DFT results

crystal  space group  case  method  result
antifluorite sodium selenide  -  P = 0.5 GPa  vdW-DF  conduction-band effective mass 0.26 m₀
half-Heusler lithium zinc arsenide  F-43m, No. 216  P = 8 GPa  PBEsol  minimum optical phonon frequency ω_min at the Γ point (imaginary modes negative) 217.4 cm^-1; κ_l,avg (300 K) 13.60 W/(m·K); direction-averaged lattice contribution to the thermal conductivity at 300 K with every element isotopically pure 13.97 W/(m·K)